| Formula | Symmetry | Case | Functional | Remark | Result |
|---|---|---|---|---|---|
| amorphous InGaZnO_x (In/Ga/Zn molar ratio 1/3/2) | - | O atom (bonded to 1 In, 1 Ga and 2 Zn; 2.60 Å from the defect) at an O vacancy holding two H (charge +2; as one H on metal and a hydroxyl; the missing O was bonded to 1 Ga and 3 Zn; nearest metals Ga at 1.7 Å, Zn at 2.1 Å, Zn at 2.2 Å, Zn at 2.7 Å and Ga at 3.0 Å) | r²SCAN | not checked against measurements; a learned potential made the glass; includes a lasting rearrangement of the glass; without the cell's charged background, about 0.2 eV higher per unit of positive charge; with the core hole its sign may differ | O 1s BE shift (initial state only) vs. mean O BE of the defect-free film 0.24 eV; initial-state O 1s core-level binding energy shift relative to the same atom in the defect-free structure 0.38 eV |
| a-Al₂O₃-coated a-InGaZn₄O₇ | - | Al atom (bonded to 5 O at 1.82 to 1.97 Å; 2.6 Å from the defect's centre; 1.9 Å into the amorphous Al2O3 from the interface) at interstitial H (charge +1; 1.1 Å into the amorphous Al2O3 from the interface) in a stack | HSE06 ΔSCF | atoms' shifts narrowly missed their lab check; one small model of the interface; the frozen core made Al's shifts 12% off in test molecules | defect-induced shift in the Al 2p binding energy of the same atom 0.88 eV |
| a regular Si-Si bond with added Cl near the interface of SiO2 on Si(001) (model 2) | - | 1.9 Å into the Si from interface 1 | HISS | one site in one model; the passivant doesn't stay bonded at the defect; not checked against measurements | binding energy E_b with respect to a free Cl atom (E_F at the Si CBM, E_b > 0 if bound) 2.09 eV |
| β-Si3N4(0001) with 6.0 NH2 and 6.0 NH per nm² | - | reaction N-SiH(NMe2)2* + H → N-SiH(NMe2)* + HNMe2 (ligand's removal by a hydrogen atom; following N-H* + SiH(NMe2)3 → N-SiH(NMe2)2* + HNMe2; the grafted Si is bonded to one NH of the surface), 1.50 nm² cell | HSE06-D3(BJ)//r²SCAN+rVV10 with a CCSD(T) cluster correction | not checked against measurements; the saddle covers only part of the step | activation energy from the adsorbed state 0.21 eV; ΔE‡ measured from the infinitely separated reactants 0.15 eV; ΔE‡_overall, largest rise from any state to a subsequent one, desorption step included 0.24 eV |
| the reaction Ru(dmbd)* → Ru(CH3C(CH)C(CH2)CH3)* + H* on Ru/Si-terminated CsCl-type RuSi(110) | - | dmbd: 2,3-dimethylbutadiene | r²SCAN+rVV10//rev-vdW-DF2 | the same calculation in rev-vdW-DF2 missed its lab check | activation energy from the adsorbed reactant 1.11 eV |
| monoclinic hafnium dioxide | #14 | Hf self-interstitial, μ_tot(q = +1) = 1 μB, μ_tot(q = 0) = 0 μB, q = +1 in a metastable atomic configuration | DD-r²SCAN | the host also self-traps holes; such values missed their lab check | emission FWHM at 0 K for hole capture in charge state 0 0.44 eV |
| Zr₅Sn₃S | #193 | r2SCAN-relaxed structure | HSE06 | - | Fermi velocity averaged over the Fermi surface 4.46 ×10⁵ m/s |
| gaseous Sb(SiMe3)⁻ | - | doublet, anion of: (trimethylsilyl)antimony | ωB97X-D3(BJ) | - | zero-point energy 3.014 eV |
| 4H-SiC | P63mc | Sc on Si's site next to interstitial C, 4H polytype, charge -1, Cs symmetry, local vibrational mode: the highest of 3, mainly a stretch of C-C | RPBE at r²SCAN's lattice | - | ν_harm 1471 cm⁻¹ |
| fluorinated α-Al₂O₃(0001) with 15.3×10¹⁴ bridging F/cm², after adsorbing 5.8×10¹⁴ HF/cm² | - | in-plane supercell area: 1.37 nm2 | r²SCAN+rVV10 | a rebuilt layer, which a real surface needn't reach | vacuum level shift relative to the unmodified surface, referenced to the electrostatic potential deep in the slab 0.19 eV |
| Ge(GeH₃)(OH)₂-GeH₃/H2O etch reaction (germanium cluster model, Ge-Ge bond breaking, H₃PO₄-assisted, aqueous) | - | explicit solvation by 3 extra waters, 1 molar etchant, direct channel, not via an adduct | ωB97M-V/SMD//B3LYP-D4 | this method missed its lab check; the change with temperature is unreliable; ωB97M-V's barriers for Ge and SiGe are far above those from measured etch rates | free energy of activation ΔG_act (80 °C, max. rise from reactants or any prior minimum) 154.6 kJ mol⁻¹; log10(k_Eyring/s⁻¹) per bond at 80 °C with 1 mol/L etchant -10.0; free energy of activation ΔG_act (160 °C, max. rise from reactants or any prior minimum) 171.8 kJ mol⁻¹; log10(k_Eyring/s⁻¹) per bond at 160 °C with 1 mol/L etchant -7.8 |
| the gas-phase reaction [InHCl2]2 → 2 InHCl2 | - | - | a collision-limit estimate on ωB97M-V//PBE0-D3(BJ) | not checked against measurements | log10 of the upper limit to the high-pressure-limit rate constant (s⁻¹) at 200 °C 4.3; log10 of the upper limit to the high-pressure-limit rate constant (s⁻¹) at 300 °C 6.8; log10 of the upper limit to the high-pressure-limit rate constant (s⁻¹) at 400 °C 8.5 |
| CsCl-type ScCd | - | r2SCAN-relaxed structure | r²SCAN + Boltzmann transport with a constant mean free path | this method missed its lab check | ordinary low-field Hall coefficient R_H at 295 K (negative for electrons) 1.40 ×10⁻¹⁰ m³/C |
| dehydrated a-SiO₂ (strained, exposed Si sites, 1.4 free OH nm⁻²) | - | C atom (bonded to 2 H, O and C) of intact adsorbed EtOH, 0.69 nm⁻² coverage | r²SCAN ΔSCF on r²SCAN+rVV10 geometries | not checked against measurements; one small patch, and a learned potential made the glass; the surface is metastable, as it has a lower form | core-level C 1s binding-energy shift (relative to C bonded to 2 H, O and C in gaseous EtOH) 1.26 eV; initial-state part of the C 1s shift (relative to C bonded to 2 H, O and C in gaseous EtOH) 2.14 eV; final-state (screening) part of the C 1s shift (relative to C bonded to 2 H, O and C in gaseous EtOH) -0.88 eV |
| O(2×2)/Ru(0001) surface with hcp-site O at 1/4 ML coverage | - | surface Ru atom (bonded to O and 9 Ru, and to N of the adsorbate; 0.9 Å below the adsorbate-free surface's top heavy atom) beside intact adsorbed HfCp(NMe2)3, 0.99 nm⁻² coverage | r²SCAN ΔSCF on r²SCAN+rVV10 geometries | its lab check passed, but had no case like this | Fermi-referenced Ru 3d5/2 XPS binding energy calibrated to a single measured peak 280.14 eV; Ru 3d5/2 BE shift from the substrate signal 0.14 eV; initial-state part of BE(Ru 3d5/2) − BE(substrate Ru 3d5/2) 0.14 eV; final-state contribution to the Ru 3d5/2 core-level shift relative to the substrate peak 0.00 eV |
| (Y, Nb) co-doped monoclinic ZrO₂ (P21/c) with 6.25% Y and 6.25% Nb on the cation sites | - | fully relaxed Zr₂₈Y₂Nb₂O₆₄ supercell, one special quasi-random structure | HSE06 | - | ⟨ε^S⟩, static relative permittivity 20.2; lowest principal low-frequency permittivity at constant strain, electronic plus ionic 16.6; intermediate principal static dielectric constant at constant strain 21.1; largest principal static dielectric constant at fixed strain 22.8 |
| Si₀.₅Ge₀.₅(100)-(2×1) with one H per dimer atom, after adsorption of 0.8 HF per nm² | - | in-plane supercell area: 1.23 nm2 | RPBE//r²SCAN+rVV10 | a rebuilt layer, which a real surface needn't reach; one random arrangement of the alloy; r2SCAN+rVV10 missed its lab check on level shifts | vacuum level shift relative to the unmodified surface, referenced to the electrostatic potential deep in the slab 0.06 eV |
| InGaZnO₄ (amorphous, quench rate = 270 K/ps) | - | In atom (with a share of the trapped electrons; neighbours O at 2.09, 2.22, 2.25 and 2.26 Å; nearest metal In at 2.68 Å; 2.05 Å from the defect) at an O vacancy (charge 0; the missing O was bonded to 3 In and 1 Ga; nearest metals In at 1.5 Å, In at 2.1 Å, In at 2.4 Å, Ga at 2.8 Å and In at 3.7 Å) | HSE06 on r²SCAN geometries | such values missed their lab check, which had only other elements; a learned potential made the glass | nuclear quadrupole interaction constant C_Q(¹¹⁵In) -421 MHz; η (EFG) 0.42 |
| 2H-WSe2 | P63/mmc | Hf on W's site | DD-RSH-CAM | spin-orbit coupling matters here, and is left out; less sure for a partly filled d or f shell; a lower state may be missing | acceptor ionization energy (-/0) 0.28 eV; trap depth E_c − E_t (-/0) 1.23 eV |
| Si-doped polar orthorhombic Hf₀.₅Zr₀.₅O₂ (Pca2₁) with Si on 6.25% of cation sites | - | (001)-oriented film, ε = -2% (biaxial), one Hf₁₅Zr₁₅Si₂O₆₄ special quasirandom structure, monodomain, x1 along the long cell axis, x3 along P referenced to fluorite | r²SCAN+rVV10 | not checked against measurements | piezoelectric stress constant e33 -1.21 C/m2; piezoelectric stress constant e31 -1.36 C/m2; piezoelectric stress constant e32 -1.76 C/m2; piezoelectric stress constant e15 -0.17 C/m2; piezoelectric stress constant e24 1.02 C/m2 |
| aqueous-phase reaction of OH⁻ with Ge(GeH₃)(OH)₂-GeH₃ (Ge cluster model) that breaks the Ge-Ge bond | - | plus 3 explicit H2O, etchant conc. 1 M, proceeding associatively | LC-ωPBE-D3(BJ)/SMD//B3LYP-D4 | this method missed its lab check | Gibbs energy ΔG of the post-reactive complex relative to the reactants at infinite separation (25 °C) 3.2 kJ mol⁻¹ |
| Mo | Im-3m | interstitial C, most stable site, C next to 6 Mo | r²SCAN | - | minimum C-Mo distance 1.95 angstrom; distance between the C atom and the closest Mo site of the perfect lattice 1.58 angstrom |
| second intermediate that forms as H₂SO₄ cleaves the Si–N bond of an aqueous Si(NH₂)₂F-NHSiH₃ cluster representing silicon nitride | - | 3 further explicit waters, etchant at 1 mol/L, its parts already together, associative path; at this point: adduct | ωB97M-V/SMD//B3LYP-D4 | - | Wiberg bond order (WBO) of the silicon–nitrogen bond to the leaving group 0.88; partial charge on the central Si from IAO population analysis 1.86 e; leaving N atom charge (IAO) -1.17 e; WBI(Si–O, new bond) 0.48 |
| zinc-blende ZnS(110), with one H2S for each top Zn, a third of them split into SH and H | - | surface S atom (bonded to H and 3 Zn; 2.2 Å below the surface's top heavy atom; one of 2 alike) | r²SCAN on r²SCAN+rVV10 geometries | the surface is metastable, as it has a lower form | ground-state q_Bader(S) -0.51 e; Bader atomic charge q(S) in the core-hole final state, hole charge counted -0.38 e |
| diamond cubic Si | Fd-3m | Cl on Si's site | HSE06 | - | q_min (lowest stable charge state) 0.00 e |
| amorphous Ga-Zn oxide (Ga:Zn = 5:1) | - | H atom (neighbours Ga at 1.67 Å (which has 4 O), Ga at 1.94 Å (4 O); nearest O at 2.43 and 2.52 Å) at an O vacancy holding two H (charge +1; as one H on metal and a hydroxyl; the missing O was bonded to 3 Ga; nearest metals Ga at 1.8 Å, Ga at 1.9 Å, Ga at 2.3 Å, Zn at 2.8 Å and Ga at 3.0 Å) | r²SCAN | a learned potential made the glass; this form is never the stable one in HSE06 | integrated s spin density within the atom's PAW sphere 0.005 electrons |
| CaNi₂P₂ | #139 | (101) surface orientation, in-plane transport direction orthogonal to [010], no grain boundaries, purely diffuse surface scattering | r²SCAN + a Boltzmann size-effect model | not checked against measurements; its bulk resistivity comes from a calculation that missed its lab check | line resistivity at 295 K (5 nm CD, aspect ratio 1) 27.7 micro-ohm cm; line resistivity at 295 K (10 nm CD, aspect ratio 1) 19.2 micro-ohm cm; line resistivity at 295 K (20 nm CD, aspect ratio 1) 14.8 micro-ohm cm |
| an extra Al atom in amorphous SiO2 with one OH group to six Si | - | charge +1, Fermi level at mid-gap, mean over cells' lowest sites | r²SCAN | not checked against measurements; the glass is a bond-switching model; the glass settled further in some cells | formation energy with μ_Al = E(bulk Al) -1.40 eV; solution energy with a gas-phase Al atom as reference -4.99 eV |
| pseudomorphic Fe film on Ta(110) | - | - | RPBE | the same calculation in r2SCAN+rVV10 missed its lab check on wetting | incremental formation energy per atom of layer 1 vs. unstrained bulk metal (negative values indicate wetting) 0.03 eV; differential formation energy per atom of monolayer 2 (reference: unstrained bulk metal) 0.16 eV; differential formation energy per atom of monolayer 3 (reference: unstrained bulk metal) 0.35 eV; change in surface free energy from the first ML at 0 K, with the metal chemical potential set to the bulk metal 0.06 J/m²; energy released per atom on forming the first monolayer from free gas-phase atoms (positive if exothermic) 4.24 eV; energy per atom to bury the first monolayer beneath the top substrate layer 0.20 eV |
| interstitial O at the (011) twin boundary in MnP-type NiSi | - | one solute atom per 0.66 nm² | RPBE | not checked against measurements | Rice-Wang change in work of separation per solute atom, solute at its most stable site on either fracture surface (negative if embrittling) -2.63 eV |
| ordered Ga₀.₁₂₅Al₀.₈₇₅N | #8 | Sb substitutional on Al, ordered compound, not a random alloy, Wyckoff site 4b, 4 × N at d_avg = 1.89 Å | DD-RSH-CAM | - | d_min(Sb–N), q = -2 2.14 angstrom; displacement of Sb from the lattice site in charge state -2 0.41 angstrom |
| amorphous InGaZnO_x (In/Ga/Zn molar ratio 3/2/1) | - | O atom (bonded to 3 Ga at 1.80 to 1.96 Å), quenched, defect-free, sample ID 2 | HSE06 on r²SCAN geometries | such values missed their lab check; a learned potential made the glass | oxygen-17 quadrupolar coupling C_Q 4.65 MHz |